Calculated properties

r²SCAN predicts that MgCuAs [P4/nmm, #129] has a net magnetic moment μ of 0.00 μB/atom.